DFT results

Bi10Mo3O24 (C2) / r2SCAN / formation energy per atom -1.63 eV per atom
La2Ni2Cu (Immm) / r2SCAN+rVV10 / formation energy per atom -0.24 eV per atom